Simulation summary

compound, symmetry, theory, shear elastic modulus [GPa], Young's modulus (Y) [GPa], Poisson's ratio σ, density [g/cm^3], bulk modulus of elasticity [GPa], universal anisotropy index A^U
BaMnS2O8, P321, r²SCAN+U, 25.8, 60.9, 0.18, 3.69, 28.1, 1.1